Computed values

formula & space group & method & formation energy per atom [eV/atom] \\
\hline
hexagonal V2TaC2 & P63/mmc, no. 194 & DFT-r2SCAN & -0.54 \\
Li(NH3)I & Cmc21 & optB86b-vdW & -0.69 \\